DFT results

Within r²SCAN+rVV10, butanethiol adsorbed on low-cristobalite SiO2(101) carrying 4.9 Si-H moieties per nm² (1.63 nm² surface unit cell) is found to have a change in the cell's dipole moment on adsorption (positive if its positive end points outward) of 0.02 e Å, a ΔE_ZPE of adsorption of 0.02 eV and a harmonic entropy change of adsorption, ΔS_ads(250 °C, 1 bar) of -162 J/(mol K).

gaseous Ga(C5Me5) was studied in ωB97M-V//PBE0-D3(BJ), where its ground-state spin multiplicity (2S+1) equals 1.

Within rev-vdW-DF2, Ni(cyclo[CCHCHCHCH]) adsorbed on Ni/Si-terminated NiSi(111) (remark: this method missed its lab check) is found to have a formation energy with Ni(s), CH4(g) and H2(g) as reference states of 4.52 eV.

A scandium dopant on a silicon site in 4H-silicon carbide (4H, Si(k) site, q = -1) was studied in DFT-r2SCAN, where its Sc–C distance to the 3 nearest C neighbors equals 2.10 Å, its Sc–C stretching force constant for the 3 nearest C neighbors equals 11.0 eV/Å², its 4th shortest Sc–C interatomic distance equals 2.14 Å and its spring constant along the line from scandium to the 4th closest carbon atom equals 9.5 eV/Å².

Within B3LYP-D4/C-PCM, the seventh transition state in the aqueous cleavage of the Si-N bond of Si(NH2)2(OH)-NHSiH3 (a cluster model of silicon nitride) by water (helped by H3PO4) (3 further explicit waters, etchant at 1 mol/L, associative path; at this point: H transfer) is found to have a Si–N distance to the leaving group of 1.948 Å and an imaginary frequency (absolute value) of 962 cm⁻¹.

Within CCSD(T)//PBE0-D3(BJ), the gas-phase reaction SeH2 → SeH + H is found to have a BDE at 298 K of 328.1 kJ mol⁻¹.

Au2TiAl (Fm-3m) was studied in TASK (remark: not checked against measurements; the lattice has imaginary phonons at 295 K in one or more functionals), where its Fermi surface area (both spin channels included) equals 22.6 Å⁻², its mean Fermi velocity v_F equals 6.27 ×10⁵ m/s and its N(E_F) equals 0.390 states/(eV atom).

Within B3LYP-D4/C-PCM with no outer waters, [Zn(C6H4O2)(H2O)4]⁰(aq) (octahedral, singlet, ligand bound by 2 phenolic O; ligand, in any protonation state: catecholate) is found to have a highest harmonic frequency of 3832 cm⁻¹.

gaseous SnMe2F2 (name: difluorodimethyltin) was studied in binary-encounter-Bethe (BEB) theory on Hartree-Fock orbitals with an ωB97M-V threshold (remark: not checked against measurements), where its maximum total ionisation cross section by electron impact equals 10.2 Å² and its incident electron energy at maximum ionization cross section equals 88 eV.

the gas-phase electron-impact dissociative ionization AgS + e⁻ → S⁺ + Ag + 2e⁻ was studied in PBE0-D3(BJ)//ωB97X-D3(BJ) (remark: not checked against measurements), where its thermochemical threshold at 0 K equals 12.70 eV.

The reaction OH* + aniline → NHPh* + H2O (surface group's replacement) on hydroxylated wurtzite ZnO(0001), with 5.6 bridging OH per nm² (1.08 nm² cell) was studied in RPBE//r²SCAN+rVV10 (remark: not checked against measurements; the polar slab has an unscreened field; the product isn't quite the equation's), where its ΔE‡ measured from the infinitely separated reactants equals -0.05 eV and its E_a,rev (from adsorbed products) equals 0.02 eV.

Within PBEsol on r²SCAN geometries, cobalt replacing iridium at the intrinsic stacking fault on the (111) plane in cubic iridium (Ir) (Fm-3m) (remark: not checked against measurements; this method finds another magnetic state) is found to have a ΔE_seg (site adjacent to the fault plane, nearest position, negative = segregation favored) of -0.180 eV.

Within r²SCAN ΔSCF on r²SCAN+rVV10 geometries, a surface Ru atom (bonded to H and 9 Ru, and to C of the adsorbate; 0.1 Å above the adsorbate-free surface's top heavy atom) beside the adsorbed product of the step NMe2* → MeN=CH2* + H* (earlier: NMe2 is adsorbed alone) on clean Ru(0001) surface (0.99 nm⁻² coverage) (remark: its lab check passed, but had no case like this; the product may have lower forms) is found to have a Ru 3d5/2 binding energy (referenced to the Fermi level, calibrated to one measured line) of 279.73 eV, a ΔE_B(Ru 3d5/2) relative to the substrate line of -0.27 eV, a ΔBE_initial(Ru 3d5/2) vs. substrate peak of -0.28 eV and a core-hole screening contribution to the Ru 3d5/2 BE shift relative to the substrate signal of 0.01 eV.

the gas-phase dissociative electron attachment e⁻ + MoCl4(PMe3)2 → MoCl3(PMe3)2 + Cl⁻ was studied in B2GP-PLYP-D3(BJ)//ωB97X-D3(BJ) (remark: not checked against measurements), where its thermochemical threshold at 0 K equals -0.19 eV.

Within r²SCAN+rVV10, the antipolar Pbca phase of Hf0.5Zr0.5O2 with 6.25% Si substitution on the cation sublattice (lattice-matched to the polar phase's (001) plane under +1% biaxial strain, own minimum-energy orientation, cation disorder from a single Hf15Zr15Si2O64 SQS) is found to have a unit-cell volume per cation site of 33.51 Å³ and a mean in-plane stress (tensile positive) of 5.3 GPa.

C_O defect near the interface between amorphous Al2O3 and the amorphous InGaZnO4 beneath it (1.2 Å deep in a-InGaZnO4, measured from interface 1) was studied in TASK (remark: one site in one model; a metastable level in HSE06; the glass itself may hold the carrier; includes a wider rearrangement of the stack; the same calculation in HSE06 missed its lab check), where its +3/+2 CTL referenced to the VBM of amorphous InGaZnO4 equals 1.60 eV, its +2/+1 CTL referenced to the VBM of amorphous InGaZnO4 equals 1.94 eV and its +1/0 CTL referenced to the VBM of amorphous InGaZnO4 equals 1.94 eV.

The etch step *TiCl2 + *Cl → TiCl3(g) (the Ti is an adatom, and takes Cl from the terrace) on Ti(0001) bearing 5.1 terrace Cl per nm² (surface unit cell of 1.19 nm²) was studied in r²SCAN+rVV10 (remark: r2SCAN+rVV10's magnetism here may be an artefact; the open-shell product is less sure), where its zero-point energy correction to the reaction energy, products separated equals -0.05 eV.

V_O near the SiO2/4H-SiC(11-20) interface (2.0 Å from interface 1 in a-SiO2, coordinated by 2 Si) was studied in TASK (remark: one site in one model; the carrier is trapped on other atoms nearby; the same calculation in HSE06 missed its lab check), where its defect effective U parameter centered on charge state 0 equals 2.64 eV.

Within HSE06 on r²SCAN+rVV10 geometries, wurtzite Al0.75Sc0.25N with La on 8.33% of the cation sites ((0001) film at -3% biaxial strain, one quasi-random Al32Sc12La4N48 cell, uniform polarization reversal through the layered hexagonal structure) (remark: not checked against measurements) is found to have a polarisation switching barrier of 463.1 meV per formula unit.

Within r²SCAN + dilute-defect thermodynamics with r²SCAN vibrations, interstitial Re in Re2Al (I4/mmm) (in an open site, not as a dumbbell, lowest such form found) (remark: not checked against measurements) is found to have a log₁₀ of the thermal-equilibrium defect concentration per lattice site at 400 °C at exact stoichiometry of -58.7, a log10 of the equilibrium defect site fraction (per lattice site) at 400 °C, 0.2 at.% Al excess of -61.2 and a log10 of the equilibrium defect site fraction (per lattice site) at 400 °C, 0.2 at.% Re excess of -56.3.

An O atom (bonded to 2 In and 1 Zn at 1.85 to 2.10 Å) in a-InGaZnO4 at a low density of 5.53 g/cm³ (quenched structure 2, no defects) was studied in LAK on r²SCAN geometries (remark: such values missed their lab check; a learned potential made the glass), where its oxygen-17 quadrupolar coupling C_Q equals 3.54 MHz.

Within RPBE, CrB-type scandium monosilicide (Cmcm) (remark: not checked against measurements) is found to have a squared Drude plasma frequency (ħω_p)² along a of 4.99 eV², a squared Drude plasma frequency (ħω_p)² along b of 7.68 eV² and a cc component of the squared intraband plasma frequency, (ħω_p,cc)² of 30.7 eV².

Within optB86b-vdW on r²SCAN geometries, a cobalt dopant on a silicon site in hexagonal tantalum disilicide (TaSi2) (P6_222) (Δμ_i ≤ 0 and vacancy E_f ≥ 0 as the only bounds on the rich limits, no limits from other compounds) (remark: not checked against measurements) is found to have a dissolution energy of Co from bulk Co (Ta-rich) of 0.18 eV and a dissolution energy of Co from bulk Co (Si-rich) of 0.86 eV.

Mg-doped monoclinic ZrO2 (P21/c) with Mg on 3.12% of cation sites and charge-compensating vacancies on 1.56% of O sites (lattice-matched to the polar phase's (001) plane under +1% biaxial strain, own minimum-energy orientation, cation disorder from a single Zr31MgO63 SQS) was studied in HSE06 on r²SCAN+rVV10 geometries (remark: not checked against measurements), where its energy relative to the polar orthorhombic Pca2_1 film equals -54.4 meV per formula unit.

rutile TiO2 with 2 Sc for Ti and 1 O vacancy in 8 formula units (lowest arrangement found, (110) film clamped to the lattice of IrO2, space group Imm2, the ideal rutile cell's axes a ≤ b) was studied in r²SCAN+rVV10 (remark: not checked against measurements; for one orientation of the dopants; undoped rutile TiO2 comes out much too soft; includes local shifts around the defects), where its site-averaged Ti polar displacement δ_a equals 0.070 Å, its mean polar off-centring of titanium along the b axis equals 0.070 Å, its average polar shift of Ti in the c direction equals 0.000 Å and its formal-charge ionic polarization equals 11.6 μC cm⁻².

An O atom (bonded to 3 Al at 1.76 to 1.88 Å; 4.9 Å into the amorphous Al2O3 from the interface) in a stack of o-Hf0.5Zr0.5O2(100) on a-Al2O3 was studied in DFT-HSE06 (remark: one small model of the interface; the alloy is an ordered stand-in), where its IAO-derived net atomic charge q(O) in the ground state equals -0.90 e.

Within r²SCAN with spin–orbit coupling + Boltzmann transport with a constant mean free path, Rh2Si (Pnma) (r2SCAN structure, axes b < a < c) (remark: not checked against measurements) is found to have an orbital MR (B ⊥ I, Bλ = 100 T nm, three-axis average) of 3.1 %, an orbital MR (B ⊥ I, Bλ = 1000 T nm, three-axis average) of 73 %, an orbital Δρ/ρ (B ∥ I, three-axis average, Bℓ = 100 T nm) of 1.0 % and an orbital Δρ/ρ (B ∥ I, three-axis average, Bℓ = 1000 T nm) of 20 %.

a pseudomorphic V overlayer on Cu(110) was studied in r²SCAN+rVV10 (remark: this method missed its lab check on wetting), where its formation energy per atom of monolayer 1 relative to the unstrained bulk metal (negative = wetting) equals 0.85 eV, its energy change per atom on transferring metal from its unstrained bulk to monolayer 2 equals 0.03 eV, its energy change per atom on transferring metal from its unstrained bulk to monolayer 3 equals 0.22 eV, its formation energy of the first monolayer per unit area, from the bulk metal and the bare substrate equals 1.52 J m-2, its per-atom atomization energy of the first adsorbed monolayer, to free atoms and the bare substrate equals 4.06 eV and its E_buried − E_overlayer per film atom, for the first monolayer under the top substrate layer equals -0.25 eV.

Within DFT-HSE06, the rhenium interstitial in silicon-I (minimum-energy configuration at every charge state) is found to have a relaxation volume of the defect with charge -1, electron chemical potential at the VBM of -1.8 Å³, a relaxation volume in charge state -1 with the Fermi level at the conduction band minimum of 1.0 Å³, a sensitivity of the defect formation energy to biaxial tensile strain in the (001) plane, charge state -1, electron chemical potential at the VBM of 14 meV/% and a formation energy change per unit tensile strain under [110] uniaxial stress, q = -1, E_F at the valence band maximum of 6 meV/%.

An O atom (bonded to 1 In and 3 Zn; 2.71 Å from the defect) at an O vacancy holding two H (charge +2; as one H on metal and a hydroxyl; the missing O was bonded to 2 In and 2 Zn; nearest metals Zn at 1.8 Å, Zn at 2.3 Å, In at 2.5 Å, In at 2.6 Å and Zn at 2.8 Å) in amorphous In-Zn oxide (In:Zn = 1:3) was studied in DFT-r2SCAN (remark: such values missed their lab check; a learned potential made the glass; the sign means little, as η is near 1), where its oxygen-17 quadrupolar coupling C_Q equals 2.33 MHz and its quadrupole asymmetry parameter η equals 0.93.

Within a collision-limit estimate on ωB97M-V//PBE0-D3(BJ), the gas-phase reaction ReCp(CO)2(PH3) → ReCp(CO)(PH3) + CO (remark: not checked against measurements; a ground state's spin is unsure) is found to have a log10 of the upper limit to the high-pressure-limit rate constant (s⁻¹) at 200 °C of -13.1, a log10 of the upper limit to the high-pressure-limit rate constant (s⁻¹) at 300 °C of -7.6 and a log10 of the upper limit to the high-pressure-limit rate constant (s⁻¹) at 400 °C of -3.7.

Within DFT-r2SCAN, Mo migration by the vacancy mechanism in Re (P63/mmc) (on Re's site, paired with a vacancy of Re) is found to have a Bader charge on Mo in the most stable configuration of 0.59 e, a magnetic moment of Mo in the lowest-energy state of 0.0 μB, a ΔV_rel (ground state) of -3.6 Å³ and a minimum Mo-Re distance in the ground state of 2.70 Å.